According to DD-r2SCAN, C replacing O (CO) in MgO in Fm-3m (net spin 1 μB at charge -1 and 0 μB at charge -2) has a ΔQ (-1/-2) of 1.22 amu^½ Å and a max. atomic displacement, -1/-2 of 0.07 Å.
At the DFT (r2SCAN) level, F on S's site in 2H-MoS2 in P63/mmc (net spin 0 μB at charge +1 and 1 μB at charge 0) shows a ΔQ (+1/0) of 2.20 amu^½ Å and a max. atomic displacement, +1/0 of 0.30 Å.
At the DFT (r2SCAN) level, a complex of Sn replacing Si and Al replacing Si (SnSi–AlSi) in quartz (SiO2) in P3221 (net spin 1 μB at charge 0 and 0 μB at charge -1) (remark: the pair isn't bound at some charges) shows a ΔQ (0/-1) of 2.14 amu^½ Å and a max. atomic displacement, 0/-1 of 0.17 Å.
At the HISS level, Y replacing Si (YSi) in 4H-SiC (on the quasi-cubic site of Si, net spin 0 μB at charge +1 and 1 μB at charge 0) (remark: the spin is unsure; may be a broken-symmetry spin state) shows a ΔQ (+1/0) of 1.57 amu^½ Å and a max. atomic displacement, +1/0 of 0.15 Å.